Calculated properties

r2SCAN+rVV10 gives C10H12N4O2SZn [P-1, #2] a V_zz at the Zn nucleus of -5.01 ×10²¹ V/m², an EFG asymmetry parameter η at the Zn site of 0.32, an absolute value of the nuclear quadrupole coupling constant of zinc of 14.8 MHz, a highest NQR transition frequency for Zn of 4.35 MHz, a V_zz at the S nucleus of 19.2 ×10²¹ V/m² and an EFG asymmetry parameter η at the S site of 0.03. r2SCAN+U+rVV10 gives Cs2MoBr2Cl4 [I4/mmm, #139] a V_zz at the Cl nucleus of 11.0 ×10²¹ V/m², an EFG asymmetry parameter η at the Cl site of 0.58, an absolute value of the nuclear quadrupole coupling constant of chlorine of 21.8 MHz and a highest NQR transition frequency for Cl of 11.5 MHz. DFT-r2SCAN predicts that Ti3Ni3Rh [P63/m, #176] has a V_zz at the Ti nucleus of 1.79 ×10²¹ V/m², an EFG asymmetry parameter η at the Ti site of 0.03, an absolute value of the nuclear quadrupole coupling constant of titanium of 10.7 MHz, a highest NQR transition frequency for Ti of 2.29 MHz, a V_zz at the Ni nucleus of 5.52 ×10²¹ V/m² and an EFG asymmetry parameter η at the Ni site of 0.65. DFT-r2SCAN gives LaYRh2B2N2 [P4mm, #99] a V_zz at the La nucleus of -11.5 ×10²¹ V/m², an EFG asymmetry parameter η at the La site of 0.00, an absolute value of the nuclear quadrupole coupling constant of lanthanum of 57.2 MHz, a highest NQR transition frequency for La of 12.3 MHz, a V_zz at the Y nucleus of -10.4 ×10²¹ V/m² and an EFG asymmetry parameter η at the Y site of 0.00. DFT-r2SCAN gives RhPtAl [I4mm, #107] a V_zz at the Rh nucleus of 3.09 ×10²¹ V/m², an EFG asymmetry parameter η at the Rh site of 0.00, a V_zz at the Al nucleus of -0.32 ×10²¹ V/m², an EFG asymmetry parameter η at the Al site of 0.00, an absolute value of the nuclear quadrupole coupling constant of aluminum of 1.15 MHz and a highest NQR transition frequency for Al of 0.344 MHz. DFT-r2SCAN predicts that ScZr4Zn [P4/mmm, #123] has a V_zz at the Sc nucleus of 0.58 ×10²¹ V/m², an EFG asymmetry parameter η at the Sc site of 0.00, an absolute value of the nuclear quadrupole coupling constant of scandium of 3.07 MHz, a highest NQR transition frequency for Sc of 0.657 MHz, a V_zz at the Zn nucleus of -1.31 ×10²¹ V/m² and an EFG asymmetry parameter η at the Zn site of 0.00. r2SCAN+U predicts that YCrWO6 [P-31c, #163] has a V_zz at the Y nucleus of -2.24 ×10²¹ V/m², an EFG asymmetry parameter η at the Y site of 0.00, a V_zz at the Cr nucleus of -0.144 ×10²¹ V/m², an EFG asymmetry parameter η at the Cr site of 0.00, an absolute value of the nuclear quadrupole coupling constant of chromium of 0.523 MHz and a highest NQR transition frequency for Cr of 0.261 MHz. r2SCAN+rVV10 gives AgCuAs2Se4 [Fmm2] a V_zz at the As nucleus of 6.75 ×10²¹ V/m², an EFG asymmetry parameter η at the As site of 0.02, an absolute value of the nuclear quadrupole coupling constant of arsenic of 50.8 MHz and a highest NQR transition frequency for As of 25.4 MHz. r2SCAN+U gives LiCr2(PO4)3 [Cc, #9] a V_zz at the Li nucleus of -0.01 ×10²¹ V/m², an EFG asymmetry parameter η at the Li site of 0.79, an absolute value of the nuclear quadrupole coupling constant of lithium of 0.010 MHz and a highest NQR transition frequency for Li of 0.006 MHz. DFT-r2SCAN predicts that La2PtAu3Ga4 [P-4m2, #115] has a V_zz at the La nucleus of 4.05 ×10²¹ V/m², an EFG asymmetry parameter η at the La site of 0.30, an absolute value of the nuclear quadrupole coupling constant of lanthanum of 20.2 MHz and a highest NQR transition frequency for La of 4.28 MHz. r2SCAN+U gives Cu3Fe4CmO12 [Im-3, #204] a V_zz at the Cu nucleus of -13.2 ×10²¹ V/m², an EFG asymmetry parameter η at the Cu site of 0.27, an absolute value of the nuclear quadrupole coupling constant of copper of 70.1 MHz, a highest NQR transition frequency for Cu of 35.5 MHz, a V_zz at the Fe nucleus of -0.56 ×10²¹ V/m² and an EFG asymmetry parameter η at the Fe site of 0.00. r2SCAN+U gives langasite-type Sr3Fe3TaSi2O14 a V_zz at the Ta nucleus of -11.7 ×10²¹ V/m², an EFG asymmetry parameter η at the Ta site of 0.03, an absolute value of the nuclear quadrupole coupling constant of tantalum of 900 MHz, a highest NQR transition frequency for Ta of 193 MHz, a V_zz at the Si nucleus of -2.79 ×10²¹ V/m² and an EFG asymmetry parameter η at the Si site of 0.01. DFT-r2SCAN gives Pb2(BO3)Br [P321] a V_zz at the O nucleus of -6.87 ×10²¹ V/m², an EFG asymmetry parameter η at the O site of 0.31, an absolute value of the nuclear quadrupole coupling constant of oxygen of 4.25 MHz, a highest NQR transition frequency for O of 1.25 MHz, a V_zz at the Br nucleus of -0.85 ×10²¹ V/m² and an EFG asymmetry parameter η at the Br site of 0.00. DFT-r2SCAN predicts that TlSmW2O8 [C2/c, #15] has a V_zz at the Tl nucleus of -2.38 ×10²¹ V/m², an EFG asymmetry parameter η at the Tl site of 0.52, a V_zz at the W nucleus of 30.7 ×10²¹ V/m² and an EFG asymmetry parameter η at the W site of 0.83. DFT-r2SCAN gives scheelite-type LiScF4 a V_zz at the Li nucleus of 0.145 ×10²¹ V/m², an EFG asymmetry parameter η at the Li site of 0.00, an absolute value of the nuclear quadrupole coupling constant of lithium of 0.140 MHz, a highest NQR transition frequency for Li of 0.070 MHz, a V_zz at the Sc nucleus of 0.072 ×10²¹ V/m² and an EFG asymmetry parameter η at the Sc site of 0.00. r2SCAN+rVV10 predicts that Zr2BiTe [P21/c, #14] has a V_zz at the Bi nucleus of 22.3 ×10²¹ V/m², an EFG asymmetry parameter η at the Bi site of 0.86, an absolute value of the nuclear quadrupole coupling constant of bismuth of 228 MHz, a highest NQR transition frequency for Bi of 35.6 MHz, a V_zz at the Te nucleus of 5.05 ×10²¹ V/m² and an EFG asymmetry parameter η at the Te site of 0.47. DFT-r2SCAN gives TaV2Co5 [I4/mmm, #139] a V_zz at the Ta nucleus of -10.2 ×10²¹ V/m², an EFG asymmetry parameter η at the Ta site of 0.00, an absolute value of the nuclear quadrupole coupling constant of tantalum of 781 MHz, a highest NQR transition frequency for Ta of 167 MHz, a V_zz at the V nucleus of 1.08 ×10²¹ V/m² and an EFG asymmetry parameter η at the V site of 0.00. r2SCAN+rVV10 gives Np2Cl8F [P-1, #2] a V_zz at the F nucleus of 7.25 ×10²¹ V/m² and an EFG asymmetry parameter η at the F site of 0.16. DFT-r2SCAN predicts that La2Pt4Ge3Si [P-4m2, #115] has a V_zz at the La nucleus of 1.50 ×10²¹ V/m², an EFG asymmetry parameter η at the La site of 0.55, an absolute value of the nuclear quadrupole coupling constant of lanthanum of 7.46 MHz, a highest NQR transition frequency for La of 1.55 MHz, a V_zz at the Si nucleus of -2.58 ×10²¹ V/m² and an EFG asymmetry parameter η at the Si site of 0.00. DFT-r2SCAN gives AcNbO4 [I41/a, #88] a V_zz at the O nucleus of 1.30 ×10²¹ V/m², an EFG asymmetry parameter η at the O site of 0.43, an absolute value of the nuclear quadrupole coupling constant of oxygen of 0.804 MHz and a highest NQR transition frequency for O of 0.233 MHz. DFT-r2SCAN gives Zr5Ta [Cm, #8] a V_zz at the Ta nucleus of -7.20 ×10²¹ V/m², an EFG asymmetry parameter η at the Ta site of 0.69, an absolute value of the nuclear quadrupole coupling constant of tantalum of 552 MHz and a highest NQR transition frequency for Ta of 112 MHz. DFT-r2SCAN predicts that Mn2Fe3Ga3 [Pmmm, #47] has a V_zz at the Mn nucleus of -3.40 ×10²¹ V/m², an EFG asymmetry parameter η at the Mn site of 0.79, an absolute value of the nuclear quadrupole coupling constant of manganese of 27.1 MHz and a highest NQR transition frequency for Mn of 7.42 MHz. r2SCAN+U+rVV10 predicts that K3LiMn2Br9 [P-3m1, #164] has a V_zz at the Li nucleus of 0.00 ×10²¹ V/m², a V_zz at the Mn nucleus of 0.44 ×10²¹ V/m², an EFG asymmetry parameter η at the Mn site of 0.00, an absolute value of the nuclear quadrupole coupling constant of manganese of 3.50 MHz and a highest NQR transition frequency for Mn of 1.05 MHz. DFT-r2SCAN predicts that CoPd3Ge4 [Pm, #6] has a V_zz at the Co nucleus of 3.25 ×10²¹ V/m², an EFG asymmetry parameter η at the Co site of 0.46, an absolute value of the nuclear quadrupole coupling constant of cobalt of 33.0 MHz and a highest NQR transition frequency for Co of 6.91 MHz.